Relaxed structures from a DFT study of Zn on Y's site in Y2O3 (Ia-3)

They can include metastable forms and reference structures, such as a clean host or a free molecule. Learned potentials proposed many of the starting structures, and made any amorphous part.

A periodic cell (O96Y63Zn, charge +2, net moment 3 μB), relaxed in HSE06:
160
Lattice="0 -10.6089 -10.6089 -10.6089 10.6089 0 10.6089 0 -10.6089" pbc="T T T"
O 6.86 -6.67 -20.227
O 9.579 -9.135 -19.833
O 1.478 -1.048 -19.734
Y 7.631 -5.304 -18.561
Y -2.281 -0.017 -18.553
Y 0.021 2.649 -18.222
Y 5.34 -2.672 -18.142
O 9.234 -6.352 -17.417
O 3.928 -4.239 -17.386
O 1.478 1.055 -17.408
O 6.358 -6.787 -17.315
O 1.049 -3.825 -17.292
O -1.025 -1.492 -17.303
O 3.766 -1.255 -17.152
O -1.448 1.376 -16.963
O 6.81 -3.927 -16.948
Y 7.968 -7.614 -15.917
Y 0.013 -5.301 -15.914
Y 5.306 -5.311 -15.904
Y 2.643 -2.967 -15.946
Y -2.651 -2.297 -15.929
Y 5.293 -0.056 -15.884
Y 0.029 -0.018 -15.929
Y 2.576 2.33 -15.85
O 3.812 -6.681 -14.867
O -1.486 -3.911 -14.892
O 9.116 -3.919 -14.864
O 1.51 -1.377 -14.867
O -3.808 1.38 -14.872
O 4.25 -3.793 -14.549
O -4.251 -1.491 -14.535
O 6.334 -1.49 -14.531
O 1.019 1.483 -14.525
O -1.044 3.817 -14.536
O 3.929 -9.569 -14.438
O 6.683 -6.353 -14.43
O 1.387 -4.248 -14.439
O -1.368 -1.042 -14.438
O 3.905 1.034 -14.433
Y 5.3 -7.954 -13.617
Y 0.01 -2.641 -13.613
Y 2.987 -5.303 -13.269
Y -2.363 -5.215 -13.34
Y -2.991 0.001 -13.273
Y 7.604 0 -13.262
Y -2.306 5.302 -13.26
Y 2.299 -0.003 -13.245
Y 0.08 -8.018 -12.977
Y 5.3 -2.664 -12.908
Y -5.316 -2.636 -12.921
Y -0.009 2.655 -12.906
O 1.326 -6.368 -12.093
O 6.68 -4.263 -12.098
O -3.934 -4.231 -12.105
O 3.922 -1.051 -12.096
O -6.7 -1.039 -12.088
O -1.385 1.042 -12.093
O 1.38 4.257 -12.094
O 4.222 -6.826 -11.975
O -1.056 -3.822 -12.003
O 1.04 -1.495 -11.985
O -4.277 1.499 -11.988
O 6.338 1.465 -11.988
O 4.266 3.819 -11.986
O -1.043 6.788 -11.984
O 1.523 -9.244 -11.676
O 3.802 -3.934 -11.663
O 6.806 -1.38 -11.654
O -1.491 3.922 -11.654
O -1.656 -6.619 -11.589
O -3.838 -1.357 -11.645
O 1.489 1.381 -11.649
Y -8.028 -2.338 -10.67
Y 2.638 -7.648 -10.57
Y 5.297 -5.3 -10.621
Y 0.06 -5.229 -10.585
Y -2.658 -2.976 -10.61
Y 2.655 -2.298 -10.609
Y -10.565 0.012 -10.586
Y 0.001 0.004 -10.601
Y 5.287 -0.022 -10.608
Y -5.307 0.059 -10.642
Y 7.909 2.204 -10.566
Y -2.632 2.302 -10.618
Y 2.653 2.998 -10.607
Y -0.007 5.292 -10.604
Y -2.642 7.608 -10.607
O 1.498 -3.919 -9.561
O -1.493 -1.375 -9.556
O 3.82 1.378 -9.563
O -3.812 3.927 -9.576
O 1.484 6.676 -9.571
O -1.442 9.233 -9.573
O -6.189 -1.726 -9.37
O -6.85 1.258 -9.382
O 1.035 -6.778 -9.238
O -4.279 -3.78 -9.223
O 4.258 -1.499 -9.229
O -1.046 1.494 -9.219
O 1.056 3.815 -9.217
O -4.258 6.786 -9.23
O -1.377 -4.25 -9.135
O 1.381 -1.047 -9.116
O -3.921 1.039 -9.149
O 6.684 1.031 -9.106
O -6.693 4.236 -9.137
O 3.951 4.265 -9.113
O -1.377 6.35 -9.1
Y -5.275 2.669 -8.385
Y 0 -2.636 -8.294
Y 5.299 2.645 -8.298
Y 0.026 7.955 -8.303
Zn -7.888 0.002 -7.956
Y -2.31 0.007 -7.954
Y 3.002 -0.006 -7.958
Y -2.994 5.308 -7.957
Y 2.314 5.301 -7.957
Y 2.31 -5.307 -7.942
Y 0 2.653 -7.602
Y -5.302 7.95 -7.611
O -3.918 -1.041 -6.76
O 1.386 1.046 -6.793
O -1.393 4.251 -6.756
O -6.688 6.343 -6.803
O -3.911 9.556 -6.802
O 1.045 -3.815 -6.691
O -1.045 -1.487 -6.681
O 4.272 1.496 -6.695
O -4.289 3.762 -6.691
O -6.194 1.726 -6.546
O 3.822 -1.38 -6.35
O -1.488 1.379 -6.336
O -9.131 3.93 -6.341
O 1.491 3.926 -6.342
O -3.818 6.666 -6.345
Y -0.009 -5.295 -5.305
Y -2.635 -2.299 -5.291
Y 0.004 -0.012 -5.323
Y 2.673 2.306 -5.327
Y -2.668 2.984 -5.297
Y -5.329 5.296 -5.315
Y -7.957 7.609 -5.308
Y -5.293 10.605 -5.312
O 1.488 -1.382 -4.264
O -3.844 1.363 -4.266
O -6.81 3.916 -4.249
O 1.059 1.492 -3.936
O -6.35 6.791 -3.929
O -1.382 -1.031 -3.808
O -1.07 3.827 -3.835
O -3.941 4.261 -3.831
O -9.232 6.352 -3.816
Y -0.01 -2.659 -3.004
Y -5.319 2.645 -2.999
Y 2.327 -0.021 -2.677
Y -7.617 5.304 -2.654
O -1.366 1.124 -1.49
O -9.586 9.123 -1.388
O -6.801 6.688 -1.053
Y -5.314 5.316 -0.013

A periodic cell (O96Y63Zn, net moment 1 μB), relaxed in HSE06:
160
Lattice="0 -10.6089 -10.6089 -10.6089 10.6089 0 10.6089 0 -10.6089" pbc="T T T"
O 6.793 -6.689 -20.177
O 9.575 -9.117 -19.834
O 1.402 -1.039 -19.71
Y 7.609 -5.301 -18.566
Y -2.292 -0.002 -18.567
Y 5.272 -2.607 -18.252
Y 0.041 2.631 -18.223
O 9.24 -6.364 -17.413
O 3.918 -4.225 -17.412
O 1.507 1.033 -17.414
O 6.351 -6.794 -17.295
O 1.04 -3.814 -17.293
O -1.039 -1.496 -17.297
O 6.795 -3.919 -16.961
O 3.762 -1.266 -17.036
O -1.441 1.372 -16.961
Y 7.968 -7.614 -15.921
Y 5.306 -5.288 -15.924
Y 2.649 -2.961 -15.946
Y -2.65 -2.304 -15.911
Y 5.293 -0.072 -15.883
Y 0.037 -0.029 -15.94
Y 2.585 2.316 -15.861
O 3.815 -6.677 -14.873
O -1.492 -3.927 -14.868
O 9.118 -3.923 -14.871
O 1.496 -1.383 -14.853
O -3.809 1.379 -14.875
O 4.253 -3.789 -14.55
O -4.26 -1.493 -14.532
O 6.343 -1.498 -14.534
O 1.02 1.483 -14.528
O -1.042 3.816 -14.535
O 3.924 -9.561 -14.434
O 6.687 -6.346 -14.432
O 1.383 -4.255 -14.437
O -1.373 -1.043 -14.435
O 3.906 1.036 -14.427
Y 5.305 -7.958 -13.612
Y -0.002 -2.656 -13.609
Y -2.308 -5.308 -13.261
Y 2.993 -5.305 -13.271
Y -3.012 -0.005 -13.254
Y 7.618 0.002 -13.256
Y -2.305 5.304 -13.267
Y 2.297 -0.006 -13.246
Y 0.005 -7.956 -12.913
Y 5.299 -2.654 -12.911
Y -5.31 -2.646 -12.904
Y -0.012 2.652 -12.905
O 1.386 -6.353 -12.092
O -3.926 -4.262 -12.1
O 6.684 -4.254 -12.107
O -6.693 -1.031 -12.11
O 3.924 -1.041 -12.096
O -1.386 1.038 -12.096
O 1.377 4.257 -12.099
O 4.255 -6.809 -11.982
O -1.046 -3.818 -11.991
O 1.042 -1.494 -11.983
O -4.277 1.486 -11.986
O 6.354 1.489 -11.991
O 4.259 3.81 -11.988
O -1.046 6.792 -11.99
O 1.504 -9.228 -11.657
O -1.487 -6.686 -11.654
O 3.812 -3.921 -11.666
O 6.797 -1.379 -11.657
O 1.484 1.381 -11.651
O -1.493 3.921 -11.657
O -3.825 -1.38 -11.644
Y 2.649 -7.636 -10.579
Y -5.305 -5.298 -10.604
Y 0.002 -5.304 -10.61
Y 5.299 -5.292 -10.63
Y -2.66 -3 -10.607
Y -7.947 -2.299 -10.595
Y 2.652 -2.303 -10.605
Y -10.58 0.006 -10.594
Y -5.352 -0.025 -10.555
Y -0.003 -0.003 -10.603
Y 5.31 0.001 -10.607
Y -2.653 2.289 -10.626
Y 7.964 2.303 -10.606
Y 2.652 3.002 -10.607
Y -0.001 5.305 -10.608
Y -2.645 7.613 -10.611
O 1.495 -3.923 -9.564
O -1.491 -1.38 -9.562
O 3.818 1.38 -9.568
O -3.81 3.933 -9.586
O 1.486 6.68 -9.565
O -1.477 9.231 -9.566
O -6.847 1.34 -9.396
O -6.295 -1.595 -9.319
O 1.052 -6.79 -9.226
O -4.246 -3.826 -9.224
O 4.264 -1.492 -9.228
O -1.045 1.488 -9.228
O 1.042 3.815 -9.228
O -4.259 6.797 -9.234
O -1.374 -4.259 -9.119
O 1.383 -1.044 -9.119
O -3.917 1.048 -9.134
O 6.693 1.041 -9.117
O -6.682 4.277 -9.143
O 3.923 4.26 -9.114
O -1.383 6.349 -9.117
Y -5.283 2.679 -8.397
Y -0.001 -2.653 -8.308
Y 5.309 2.654 -8.307
Y 0.019 7.964 -8.306
Y 2.305 -5.301 -7.958
Zn -7.816 -0.088 -8.019
Y -2.308 0.002 -7.956
Y 3.004 0.001 -7.957
Y -2.997 5.31 -7.965
Y 2.304 5.309 -7.957
Y -0.002 2.653 -7.609
Y -5.302 7.955 -7.608
O -3.93 -1.035 -6.784
O 1.381 1.045 -6.798
O -1.396 4.255 -6.794
O -6.685 6.346 -6.796
O -3.917 9.561 -6.796
O 1.046 -3.815 -6.689
O -1.047 -1.491 -6.688
O 4.262 1.489 -6.689
O -4.291 3.78 -6.696
O -6.174 1.728 -6.545
O 1.486 3.926 -6.351
O -3.815 6.671 -6.35
O 3.818 -1.383 -6.35
O -1.49 1.378 -6.349
O -9.122 3.927 -6.337
Y -0.008 -5.3 -5.311
Y -2.649 -2.31 -5.315
Y 0.001 -0.001 -5.307
Y 5.306 0 -5.305
Y 2.654 2.306 -5.308
Y -2.66 2.987 -5.305
Y -5.315 5.299 -5.304
Y -0.002 5.305 -5.305
Y -7.957 7.607 -5.304
O 1.488 -1.383 -4.265
O -3.831 1.364 -4.265
O -6.804 3.918 -4.253
O 1.044 1.492 -3.929
O -1.05 3.808 -3.926
O -6.348 6.79 -3.927
O -1.383 -1.045 -3.818
O -3.93 4.249 -3.822
O -9.23 6.349 -3.816
Y 0.001 -2.649 -2.998
Y -5.311 2.643 -3.002
Y 2.304 -0.002 -2.657
Y -7.611 5.309 -2.646
O -1.372 1.044 -1.487
O -9.572 9.128 -1.381
O -6.798 6.681 -1.053

A periodic cell (O96Y63Zn, charge -1), relaxed in HSE06:
160
Lattice="0 -10.6089 -10.6089 -10.6089 10.6089 0 10.6089 0 -10.6089" pbc="T T T"
O 6.794 -6.694 -20.175
O 9.568 -9.115 -19.835
O 1.428 -1.024 -19.703
Y 7.608 -5.302 -18.564
Y -2.292 0.001 -18.566
Y 5.267 -2.611 -18.246
Y 0.034 2.632 -18.218
O 9.237 -6.358 -17.403
O 3.92 -4.254 -17.408
O 1.428 1.024 -17.43
O 6.35 -6.798 -17.294
O 1.044 -3.815 -17.294
O -1.041 -1.493 -17.297
O 6.793 -3.926 -16.955
O 3.757 -1.332 -17.038
O -1.468 1.376 -16.958
Y 7.964 -7.611 -15.917
Y 0.004 -5.301 -15.913
Y 5.304 -5.292 -15.92
Y 2.659 -2.964 -15.946
Y -2.647 -2.296 -15.911
Y -5.302 0.003 -15.911
Y 0.039 -0.01 -15.936
Y 2.675 2.287 -15.94
O 3.813 -6.682 -14.868
O -1.49 -3.922 -14.87
O 9.118 -3.922 -14.87
O 1.493 -1.384 -14.855
O -3.814 1.382 -14.871
O 4.256 -3.802 -14.543
O -4.262 -1.487 -14.533
O 6.341 -1.49 -14.537
O 1.037 1.48 -14.535
O -1.045 3.816 -14.532
O 3.922 -9.56 -14.431
O 6.686 -6.348 -14.426
O 1.381 -4.257 -14.427
O -1.376 -1.042 -14.427
O 3.916 1.031 -14.404
Y 5.304 -7.958 -13.606
Y 0.001 -2.651 -13.61
Y -2.305 -5.304 -13.262
Y 2.996 -5.304 -13.262
Y 2.3 0.003 -13.26
Y 7.601 0.003 -13.275
Y -2.305 5.305 -13.262
Y -3.008 -0.001 -13.248
Y 0.001 -7.957 -12.913
Y -5.31 -2.642 -12.901
Y 5.304 -2.65 -12.917
Y -0.002 2.648 -12.915
O 1.381 -6.351 -12.096
O -3.924 -4.261 -12.098
O 6.685 -4.26 -12.098
O -6.693 -1.03 -12.119
O 3.922 -1.047 -12.092
O -1.383 1.043 -12.095
O 1.38 4.258 -12.099
O 4.256 -6.805 -11.98
O -1.046 -3.816 -11.989
O 1.041 -1.493 -11.982
O -4.268 1.491 -11.986
O 6.347 1.488 -11.99
O 4.262 3.81 -11.987
O -1.045 6.795 -11.991
O 1.493 -9.223 -11.668
O -1.49 -6.685 -11.653
O 3.813 -3.926 -11.655
O -3.813 -1.381 -11.653
O 6.795 -1.381 -11.652
O -1.491 3.924 -11.654
O 1.486 1.382 -11.648
Y 2.659 -7.643 -10.577
Y -5.305 -5.296 -10.605
Y 0.004 -5.307 -10.611
Y -2.661 -3 -10.605
Y -7.935 -2.286 -10.583
Y 2.654 -2.304 -10.609
Y -10.57 0.011 -10.587
Y -0.005 0.001 -10.607
Y 5.307 -0.001 -10.612
Y -2.671 2.302 -10.605
Y 7.962 2.297 -10.612
Y 2.654 3.004 -10.612
Y -5.305 5.293 -10.603
Y 0 5.309 -10.607
Y -2.645 7.612 -10.606
Y -5.355 -0.012 -10.55
O 1.492 -3.923 -9.564
O -1.489 -1.381 -9.562
O 3.816 1.38 -9.567
O -3.816 3.927 -9.568
O 1.495 6.685 -9.564
O -1.468 9.234 -9.565
O -6.851 1.334 -9.487
O -6.25 -1.623 -9.345
O 1.045 -6.793 -9.229
O -4.237 -3.841 -9.222
O 4.262 -1.489 -9.226
O -1.046 1.491 -9.227
O 1.045 3.815 -9.229
O -4.259 6.799 -9.229
O -1.372 -4.261 -9.116
O 1.382 -1.043 -9.117
O -3.926 1.045 -9.114
O 6.689 1.038 -9.119
O -6.689 4.256 -9.115
O 3.923 4.258 -9.117
O -1.372 6.359 -9.121
Y -0.001 -2.653 -8.305
Y -5.342 2.612 -8.278
Y 5.31 2.653 -8.31
Y 0.033 7.978 -8.305
Y 2.305 -5.307 -7.958
Zn -7.791 -0.002 -7.956
Y -2.309 0.001 -7.957
Y 3.004 0.001 -7.957
Y -3.001 5.303 -7.959
Y 2.305 5.308 -7.957
Y -0.001 2.654 -7.609
Y -5.299 7.957 -7.604
O -3.926 -1.044 -6.8
O 1.382 1.044 -6.797
O -1.372 4.262 -6.798
O -6.685 6.352 -6.797
O -3.92 9.572 -6.795
O 1.045 -3.814 -6.685
O -1.046 -1.489 -6.687
O 4.262 1.49 -6.689
O -4.237 3.842 -6.692
O -6.249 1.625 -6.569
O -1.489 1.382 -6.352
O -9.114 3.925 -6.35
O 3.816 -1.379 -6.347
O 1.492 3.924 -6.35
O -3.815 6.695 -6.348
Y -5.354 0.013 -5.364
Y 0 -5.308 -5.307
Y -2.671 -2.301 -5.309
Y -0.005 0 -5.308
Y 2.654 2.305 -5.306
Y -2.662 3.001 -5.309
Y -5.304 5.297 -5.309
Y -7.955 7.606 -5.303
O 1.486 -1.381 -4.266
O -3.813 1.382 -4.261
O -6.795 3.93 -4.252
O 1.041 1.494 -3.933
O -1.046 3.817 -3.925
O -6.347 6.8 -3.927
O -1.383 -1.042 -3.819
O -3.924 4.262 -3.816
O -9.229 6.352 -3.815
Y -0.002 -2.647 -2.999
Y -5.31 2.643 -3.013
Y 2.3 -0.002 -2.655
Y -7.605 5.305 -2.653
O -1.376 1.043 -1.487
O -9.573 9.13 -1.379
O -6.795 6.68 -1.053

A periodic cell (O96Y63Zn, charge -1), relaxed in HSE06:
160
Lattice="0 -10.6089 -10.6089 -10.6089 10.6089 0 10.6089 0 -10.6089" pbc="T T T"
O 6.794 -6.685 -20.174
O 9.574 -9.12 -19.845
O 1.388 -1.027 -19.717
Y 7.608 -5.303 -18.567
Y -2.296 0 -18.578
Y 5.305 -2.646 -18.219
Y 0.001 2.648 -18.224
O 9.226 -6.355 -17.407
O 3.924 -4.256 -17.403
O 1.383 1.045 -17.398
O 6.348 -6.793 -17.295
O 1.044 -3.808 -17.292
O -1.042 -1.487 -17.295
O 6.793 -3.922 -16.96
O 3.815 -1.378 -16.954
O -1.489 1.38 -16.958
Y 7.951 -7.611 -15.912
Y 5.304 -5.305 -15.913
Y 2.652 -3 -15.915
Y -2.656 -2.293 -15.915
Y 0 0.003 -15.916
Y 2.652 2.306 -15.914
O 3.814 -6.682 -14.865
O -1.489 -3.913 -14.87
O 9.121 -3.927 -14.881
O 1.489 -1.378 -14.87
O -3.834 1.378 -14.868
O 4.26 -3.812 -14.533
O -4.261 -1.49 -14.526
O 6.344 -1.486 -14.532
O 1.045 1.491 -14.531
O -1.046 3.807 -14.535
O 3.883 -9.572 -14.37
O 6.682 -6.351 -14.427
O 1.382 -4.255 -14.42
O -1.383 -1.035 -14.423
O 3.923 1.045 -14.421
Y 5.288 -7.961 -13.605
Y -0.003 -2.65 -13.613
Y -2.305 -5.304 -13.261
Y 3.002 -5.304 -13.261
Y -3.009 0.004 -13.259
Y 2.303 0.002 -13.261
Y 7.612 0.002 -13.263
Y -2.295 5.313 -13.267
Zn 2.569 -10.421 -13.091
Y 0.033 -7.989 -12.944
Y -5.338 -2.628 -12.914
Y 5.306 -2.649 -12.913
Y 0 2.655 -12.909
O 1.387 -6.354 -12.103
O 6.681 -4.258 -12.106
O -3.934 -4.247 -12.101
O -6.72 -0.999 -12.109
O 3.924 -1.04 -12.1
O -1.381 1.041 -12.1
O 1.386 4.256 -12.098
O 4.266 -6.785 -11.988
O -1.045 -3.81 -11.991
O 1.045 -1.489 -11.992
O -4.257 1.499 -11.988
O 6.351 1.494 -11.989
O 4.262 3.817 -11.987
O -1.062 6.77 -11.998
O 1.568 -9.265 -11.718
O -1.49 -6.681 -11.653
O 3.816 -3.92 -11.654
O -3.832 -1.373 -11.652
O 6.794 -1.378 -11.654
O 1.492 1.381 -11.652
O -1.484 3.918 -11.653
Y 2.659 -7.621 -10.627
Y -5.306 -5.298 -10.611
Y 0 -5.313 -10.617
Y 5.309 -5.299 -10.608
Y -2.658 -2.997 -10.614
Y -7.98 -2.281 -10.639
Y 2.652 -2.303 -10.608
Y -5.323 0.012 -10.615
Y 0 -0.001 -10.606
Y 5.308 0.003 -10.609
Y -2.649 2.304 -10.605
Y 7.974 2.304 -10.613
Y 2.652 3.004 -10.604
Y 0.005 5.317 -10.618
Y -2.637 7.61 -10.62
O 1.491 -3.927 -9.572
O -1.489 -1.38 -9.573
O -6.792 1.39 -9.553
O 3.818 1.382 -9.562
O -3.809 3.929 -9.564
O 1.494 6.686 -9.558
O -1.485 9.231 -9.57
O 1.049 -6.805 -9.24
O -4.26 -3.812 -9.229
O -6.34 -1.477 -9.229
O 4.265 -1.491 -9.235
O -1.037 1.49 -9.231
O 1.045 3.815 -9.229
O -4.252 6.799 -9.232
O -1.383 -4.261 -9.125
O 1.383 -1.048 -9.122
O 6.688 1.045 -9.121
O -3.923 1.051 -9.118
O -6.68 4.26 -9.127
O 3.926 4.26 -9.117
O -1.375 6.352 -9.121
Y -0.003 -2.652 -8.302
Y 5.305 2.648 -8.3
Y -5.299 2.657 -8.304
Y 0.008 7.967 -8.316
Y 2.307 -5.306 -7.961
Y -7.603 0.001 -7.958
Y 3.003 0.001 -7.95
Y -2.995 5.311 -7.957
Y 2.301 5.306 -7.956
Y -2.295 0.003 -7.944
Y 0.005 2.645 -7.597
Y -5.302 7.96 -7.609
O -3.928 -1.039 -6.793
O 1.39 1.043 -6.813
O -1.378 4.268 -6.792
O -6.676 6.341 -6.809
O -3.926 9.573 -6.785
O 1.042 -3.829 -6.697
O -1.054 -1.493 -6.694
O -6.345 1.496 -6.68
O 4.268 1.48 -6.67
O -4.255 3.82 -6.685
O 3.821 -1.388 -6.363
O -1.499 1.39 -6.36
O -9.116 3.919 -6.355
O 1.492 3.931 -6.35
O -3.81 6.691 -6.349
Y 0.001 -5.299 -5.303
Y -2.637 -2.3 -5.302
Y -5.3 0.002 -5.303
Y 2.627 2.288 -5.273
Y -2.643 3.002 -5.304
Y -5.306 5.311 -5.307
Y 0.001 5.301 -5.301
Y -7.974 7.624 -5.294
Y -5.344 10.595 -5.276
Y 0.047 0 -5.25
O 1.44 -1.435 -4.337
O -3.817 1.385 -4.259
O -6.792 3.923 -4.262
O 0.969 1.597 -4.012
O -1.06 3.838 -3.918
O -6.344 6.794 -3.925
O -1.396 -1.039 -3.81
O -3.929 4.263 -3.812
O -9.222 6.323 -3.816
Y 0.048 -2.605 -3.002
Y -5.302 2.656 -3.001
Y -7.606 5.308 -2.656
O -1.373 1.049 -1.497
O -9.647 9.008 -1.291
O -6.798 6.694 -1.048
Y 0.04 -0.021 -0.061

A periodic cell (O96Y63Zn, charge -2, net moment 1 μB), relaxed in HSE06:
160
Lattice="0 -10.6089 -10.6089 -10.6089 10.6089 0 10.6089 0 -10.6089" pbc="T T T"
O 6.792 -6.684 -20.172
O 9.553 -9.126 -19.836
O 1.38 -1.03 -19.703
Y 7.606 -5.304 -18.564
Y -2.299 -0.001 -18.571
Y 5.296 -2.64 -18.225
Y 0.002 2.644 -18.234
O 9.221 -6.362 -17.411
O 3.92 -4.255 -17.402
O 1.379 1.045 -17.387
O 6.342 -6.795 -17.295
O 1.04 -3.808 -17.284
O -1.037 -1.487 -17.286
O 6.786 -3.924 -16.961
O -1.49 1.378 -16.95
O 3.812 -1.379 -16.943
Y 7.94 -7.615 -15.903
Y 0.005 -5.314 -15.898
Y 5.3 -5.315 -15.904
Y 10.605 -5.307 -15.916
Y 2.651 -3 -15.913
Y -2.653 -2.293 -15.908
Y -0.001 0.006 -15.913
Y 2.65 2.306 -15.91
O 3.801 -6.682 -14.857
O -1.487 -3.91 -14.866
O 9.111 -3.934 -14.887
O 1.491 -1.376 -14.867
O -3.825 1.374 -14.862
O 3.912 -9.575 -14.471
O 4.262 -3.806 -14.533
O -4.255 -1.491 -14.526
O 6.334 -1.485 -14.532
O 1.046 1.491 -14.525
O -1.049 3.8 -14.533
O 6.676 -6.349 -14.427
O 1.381 -4.247 -14.418
O -1.376 -1.037 -14.419
O 3.921 1.045 -14.412
Y 5.26 -7.98 -13.559
Y -0.002 -2.65 -13.609
Y -2.304 -5.303 -13.254
Y 3.012 -5.291 -13.254
Y -2.996 0.009 -13.252
Y 2.302 0.003 -13.257
Y 7.6 0.003 -13.262
Y -2.304 5.307 -13.266
Y 0.029 -8.001 -12.937
Y -5.332 -2.633 -12.911
Y 5.305 -2.643 -12.909
Y 0.003 2.655 -12.907
Zn -7.606 0.587 -12.74
O 1.402 -6.356 -12.112
O -3.933 -4.25 -12.093
O 6.68 -4.244 -12.104
O -6.705 -1.074 -12.086
O 3.923 -1.03 -12.096
O -1.353 1.036 -12.097
O 1.39 4.254 -12.094
O 4.317 -6.677 -11.991
O -1.044 -3.81 -11.989
O 1.047 -1.488 -11.99
O -4.174 1.519 -11.989
O 6.339 1.497 -11.982
O 4.263 3.812 -11.983
O -1.082 6.746 -12.004
O -3.829 -1.364 -11.654
O 6.792 -1.375 -11.651
O -1.475 3.917 -11.653
O 1.45 -9.238 -11.623
O -1.491 -6.682 -11.648
O 3.818 -3.888 -11.646
O 1.499 1.381 -11.648
Y 2.722 -7.642 -10.669
Y -5.308 -5.299 -10.608
Y 0.013 -5.327 -10.617
Y 5.316 -5.272 -10.594
Y -2.662 -2.991 -10.614
Y -7.992 -2.29 -10.64
Y 2.65 -2.297 -10.603
Y 0.004 0 -10.6
Y 5.306 0.003 -10.604
Y -5.351 0.069 -10.639
Y -2.633 2.315 -10.596
Y 7.971 2.301 -10.609
Y 2.65 3.004 -10.601
Y 0.007 5.325 -10.624
Y -2.631 7.611 -10.622
O 1.491 -3.928 -9.58
O -1.488 -1.381 -9.58
O 3.812 1.379 -9.566
O -3.796 3.944 -9.551
O -6.797 1.406 -9.475
O 1.497 6.676 -9.543
O -1.507 9.221 -9.544
O 1.054 -6.807 -9.242
O -4.263 -3.812 -9.227
O -6.348 -1.461 -9.222
O 4.265 -1.493 -9.232
O -1.029 1.484 -9.228
O 1.04 3.812 -9.23
O -4.232 6.818 -9.219
O -1.385 -4.264 -9.126
O 1.381 -1.054 -9.115
O 6.681 1.043 -9.116
O -3.926 1.071 -9.118
O -6.666 4.263 -9.13
O 3.923 4.259 -9.114
O -1.369 6.348 -9.121
Y -0.009 -2.657 -8.298
Y 5.301 2.646 -8.301
Y -5.296 2.665 -8.286
Y 0.008 7.966 -8.31
Y 2.303 -5.324 -7.976
Y -7.608 0 -7.95
Y -2.31 0.002 -7.953
Y 2.298 5.304 -7.952
Y 3.001 -0.003 -7.943
Y -2.987 5.317 -7.949
Y 0.002 2.645 -7.594
Y -5.3 7.959 -7.604
O -3.941 -1.037 -6.794
O 1.383 1.043 -6.826
O -1.375 4.273 -6.784
O -6.672 6.328 -6.821
O -3.919 9.564 -6.79
O 1.034 -3.862 -6.719
O -1.087 -1.496 -6.711
O -6.34 1.504 -6.654
O 4.267 1.474 -6.696
O -4.249 3.829 -6.673
O 3.826 -1.398 -6.364
O -1.525 1.395 -6.378
O -9.118 3.91 -6.356
O 1.49 3.936 -6.357
O -3.81 6.691 -6.338
Y -2.645 -2.301 -5.304
Y -5.305 0.003 -5.3
Y 0.028 0.006 -5.253
Y 5.278 -0.009 -5.29
Y 2.617 2.283 -5.272
Y -2.643 3.005 -5.297
Y -5.307 5.313 -5.301
Y -7.987 7.602 -5.314
O 1.306 -1.544 -4.496
O -3.821 1.389 -4.255
O -6.793 3.921 -4.259
O 0.906 1.662 -4.066
O -1.08 3.855 -3.909
O -6.345 6.789 -3.923
O -1.42 -1.035 -3.806
O -3.936 4.267 -3.803
O -9.222 6.294 -3.817
Y 0.043 -2.607 -3.018
Y -5.306 2.657 -2.997
Y -7.606 5.308 -2.654
O -1.401 1.043 -1.496
O -9.723 8.914 -1.228
O -6.801 6.676 -1.04
Y 0.016 -0.048 -0.065
